Formula, Case, Functional, Remark, Result
clean Mo(110), "surface Mo atom (bonded to 10 Mo, and to B of the adsorbate; level with the adsorbate-free surface's top heavy atom) beside the adsorbed product of the step B2H6 → H* + B2H5* (B2H6 dissociates at its B-H bond), coverage 0.89 per nm²", RPBE ΔSCF on r2SCAN+rVV10 geometries, "its lab check passed, but had no case like this; the product may have lower forms", "core-level Mo 3d5/2 binding energy (from the Fermi level, calibrated to one measured line) 227.65 eV; core-level Mo 3d5/2 binding-energy shift (relative to the substrate's own line) -0.24 eV"
dried a-SiO2 slab with a free OH coverage of 1.4 nm⁻² and strained Si exposed at the surface, "Mo atom (bonded to 12 C, and to Si of the surface) of intact adsorbed Mo(C6H6)2, coverage 0.69 per nm²", PBEsol ΔSCF on r2SCAN+rVV10 geometries, "its lab check passed, but had no case like this; one small patch, and a learned potential made the glass; the surface is metastable, as it has a lower form; its calibration, in a metal, may not carry over; less sure for a transition metal in a compound", "core-level Mo 3d5/2 binding energy (from the vacuum level of the adsorbate-free surface, calibrated to one measured line) 234.31 eV"
clean h-La2O3(0001) surface, "Mo atom (in F5Mo; bonded to 5 F, and to O of the surface) of reacted MoF6 (split into F5MoO (with O from the slab, on La) and F (on La)), coverage 0.83 per nm²", PBEsol ΔSCF on r2SCAN+rVV10 geometries, "its lab check passed, but had no case like this; its calibration, in a metal, may not carry over; other products may be lower; a little less sure, as it converged slowly; functionals disagree widely; less sure for a transition metal in a compound", "core-level Mo 3d5/2 binding energy (from the vacuum level of the adsorbate-free surface, calibrated to one measured line) 237.52 eV"